Calculated properties

At the r2SCAN meta-GGA level, orthorhombic Hf3Co8Cu (Cmcm) shows a density of 11.26 g/cm³, an energy above competing phases of 14 meV/atom, a cohesive energy of 5.29 eV/atom and a states at Fermi level of 0.70 per eV per atom.